Task: estimate the r²SCAN result for Ti$_{3}$SiN in No. 63.
Answer: maximum zone-center phonon frequency without the nonanalytic correction 605 cm-1

Q: What does r²SCAN give for lautite (CuAsS)?
A: The maximum zone-center phonon frequency without the nonanalytic correction is 370 cm-1.

Q: What does r²SCAN give for LiSr2NiN2 in P42/mnm?
A: The maximum zone-center phonon frequency without the nonanalytic correction is 634 cm-1.